Calculated properties

When Ca8Pt7GeF48 in R-3, no. 148 is calculated with r2SCAN0, the calculated band-gap energy is 6.29 eV.
We ran r2SCAN on Ta4NiB in P4/mcc, no. 124 and found that its calculated band-gap energy is 0.00 eV.
When SrSc2O4 (strontium scandate) in Cmcm, no. 63 is calculated with DD-r2SCANH with spin-orbit coupling, the calculated band-gap energy is 5.45 eV.
We ran HSE06 on KGaSb4 in Pnma, no. 62 and found that its calculated band-gap energy is 0.77 eV.
When ZrBeAsP in Cc, no. 9 is calculated with r2SCAN, the calculated band-gap energy is 0.00 eV.
Experiment gives Zn4B6O13 (I-43m) a band gap of 5.8 eV. We ran r2SCAN on Zn4B6O13 in I-43m, no. 217 and found that its calculated band-gap energy is 4.10 eV.
When Ga11CrSe30 in P1, no. 1 is calculated with HSE06, the calculated band-gap energy is 1.43 eV.
We ran HSE06 on Ba3PtO4 in I4/mmm and found that its calculated band-gap energy is 3.07 eV.
We ran HSE06 on DyMg2Cr3S8 in R-3m, no. 166 (remark: 4f levels left out) and found that its calculated band-gap energy is 2.52 eV.
When CdIn4As4Se in R3m, no. 160 is calculated with HSE06 with spin-orbit coupling, the calculated band-gap energy is 0.31 eV.
We ran r2SCAN on HoPt2Si2 in P4/nmm, no. 129 (remark: 4f levels left out) and found that its calculated band-gap energy is 0.00 eV.
When Mg8Hg3BeSe12 in P1, no. 1 is calculated with HSEsol, the calculated band-gap energy is 2.44 eV.
When PbCuPdSe3 in P212121, no. 19 is calculated with HSE06, the calculated band-gap energy is 0.00 eV.
When CuMo2O7 in P2/c, no. 13 is calculated with HSE06, the calculated band-gap energy is 3.55 eV.
We ran HSE06 on KSn(SO4)F in P-1, no. 2 and found that its calculated band-gap energy is 5.10 eV.
We ran HSE06 on La2Be2O5 (BEL) in C2/c, no. 15 and found that its calculated band-gap energy is 5.67 eV.
We ran r2SCANh on Cu2MgSiSe3S in Cm, no. 8 and found that its calculated band-gap energy is 2.18 eV.
When CaBi3O6 in R-3, no. 148 is calculated with HSE06, the calculated band-gap energy is 0.00 eV.
We ran HSE06 on luberoite (Pt5Se4) and found that its calculated band-gap energy is 0.00 eV.
When Ga16Te8Se31S in Cm is calculated with HSEsol, the calculated band-gap energy is 2.20 eV.
We ran HSE06 on Cd3ZnSe4 in I-42m, no. 121 and found that its calculated band-gap energy is 1.69 eV.
We ran r2SCAN0 on ScMoO4 in Pbcn, no. 60 and found that its calculated band-gap energy is 2.58 eV.
We ran r2SCAN on NaSr3Be3(BO3)3F4 in R3m, no. 160 and found that its calculated band-gap energy is 5.61 eV.
We ran r2SCAN on ScPd2Ga in Fm-3m, no. 225 and found that its calculated band-gap energy is 0.00 eV.